orthorhombic barium zinc oxide Ba2ZnO3 [Immm] was studied in HSE, where its calculated bandgap energy equals 3.35 eV.
monoclinic Ge2S3Se [Pm] ((100) biaxial strain, ε = +2%) was studied in HSE, where its calculated bandgap energy equals 0.92 eV.
Within HSE, rhombohedral sodium barium phosphide Na4BaP2 [R-3m] (lattice fixed to that of Na4RaP2) is found to have a calculated bandgap energy of 1.44 eV.
BaMgPF [P4/nmm] (on the lattice of BaMgAsF) was studied in HSE, where its calculated bandgap energy equals 2.48 eV.